crystal & space group & case & theory & density of electronic states g(E) within roughly 0.4 eV on either side of the Fermi level [states/eV per atom] \\
\hline
monoclinic CoNi$_7$Si$_2$Ge$_2$ & Pm & under an applied pressure of 15 GPa & rSCAN & 0.415 \\